{"compound": "orthorhombic Cu3 O4 Sr1", "space_group": "Cmmm, #65", "system": "-1.5% [010] uniaxial strain", "method": "MACE-MPA-0 (machine-learned potential)", "elastic strain energy [meV atom⁻¹]": 2.216, "uniaxial normal stress (compression negative) [GPa]": -3.421}
{"compound": "orthorhombic In1 S1", "space_group": "Pnnm, #58", "method": "r²SCAN", "compression modulus [GPa]": 29}
{"compound": "triclinic Mg1 Se3 Te2 Zn4", "space_group": "P1, #1", "method": "PET-OMat-S (machine-learned potential)", "mean atomic volume [Å³ per atom]": 26.6}
{"compound": "Ca3N2", "space_group": "C2/m", "method": "PET-MAD-S 1.6 (machine-learned potential)", "heat of formation [eV/atom]": -0.93, "observed": "Ca3N2 (Ia-3): formation enthalpy -103.2 kcal/mol"}
{"compound": "GaAlBP3", "space_group": "P3m1", "method": "LDA", "computed direct gap Eg,dir [eV]": 1.092}
{"compound": "Mg3Zn2Sn", "space_group": "P4/mmm", "method": "optB86b-vdW", "computed band gap [eV]": 0.00}
{"compound": "MgGeAsP", "space_group": "I212121", "method": "GGA-PBEsol", "mean atomic volume [Å³ per atom]": 23.2}
{"compound": "trigonal Al1 In1 N4 Sc2", "space_group": "P3m1, #156", "method": "PET-OMAD-S (machine-learned potential)", "isotropic shear modulus μ (Hill approximation) [GPa]": 46.43, "isotropic Young's modulus in the Voigt–Reuss–Hill (VRH) scheme [GPa]": 125.9, "single-crystal elastic constant C11 [GPa]": 226.3, "single-crystal elastic constant C12 [GPa]": 117.0, "single-crystal elastic constant C13 [GPa]": 121.2, "single-crystal elastic constant C33 [GPa]": 158.5}